compound	space group	functional	volume per atom [Å3/atom]
ordered Ba0.5Sr0.5Mg	#123	AM05	37.6